a hydrogen-like model (on r2SCAN's band mass) predicts that interstitial H in BaGe2O5 (Cmce) (remark: a hydrogen-like estimate) has a donor depth below Ec of 0.02 eV and a min(ET − EV, EC − ET) for the deepest defect level of 0.02 eV.

r²SCAN gives NaInGeSe4 (#14) a high-frequency dielectric constant ε∞ (r2SCAN) of 5.32.

r²SCAN predicts that In5SnSb3Te(03-1) (#1) has a surface energy γ of 0.43 J/m².

r²SCAN predicts that Gd2AgO4 (Cmce) has a crystallographic density Dx of 8.18 g cm⁻³, a ΔE vs. competing phases of 4 meV/atom and a cohesive energy Ec of 5.90 eV/atom.